* S3 Se1 Zn4 (P-43m), As substitutional on Zn, alloy with an ordered atomic arrangement: DD-RSH-CAM nearest-neighbour distance d_NN of As (neighbour: S), charge 0 2.44 Å, As off-site displacement, q = 0 0.67 Å, nearest-neighbour distance d_NN of As (neighbour: S), charge -1 2.47 Å, As off-site displacement, q = -1 0.79 Å, nearest-neighbour distance d_NN of As (neighbour: S), charge -2 2.27 Å, As off-site displacement, q = -2 1.31 Å